Simulation summary

- Hf$_4$RuRh$_3$ in I4/mmm, No. 139, (100) facet, 4.5 Å film: LDA density of states within about 0.2 eV of the Fermi energy 0.646 states/eV per atom
- K$_2$SrZn$_2$Se$_4$ in C2/m, No. 12: HSE06 density 3.891 g/cc, average nearest-neighbor distance ⟨d$_{NN}$⟩ 2.735 Å, unit-cell parameter a 16.36 Å, length of lattice vector b 4.200 Å, c-axis lattice parameter 8.264 Å, cell angle beta (conventional cell) 113.0 °
- ordered Mg$_2$Si$_{0.25}$Sn$_{0.75}$ in Pm-3m, No. 221: HSE06 E$_f$ -0.2 eV atom⁻¹
- In4Ga3As7 in P1, neutral As vacancy (site 2 of 7), 28-atom cell, from the pure elements: LDA (remark: doubtful: it includes the strain energy of another functional's geometry) formation enthalpy 2.9 eV
- TaPtS2Se2 in P3m1, neutral Pt-on-Ta antisite, 24-atom cell: rVV10 density of states within about 0.4 eV of the Fermi energy 0.322 states/eV per atom
- MgPdF$_4$, (010) slab, about 13 Å thick ({110} on the underlying tetragonal axes), with Br for the outermost F: HSE06 vacuum work function 7.1 eV
- Y$_4$Co$_2$NiGa in Pmm2, No. 25: PET-OMat-S (machine-learned potential) bulk modulus B 72 GPa
- TaW$_3$S$_7$Te in P3m1, No. 156, neutral S vacancy defect (VS) (site 7 of 7), 36-atom cell: BEEF-vdW density of states within about 0.4 eV of the Fermi energy 0.165 states/eV per atom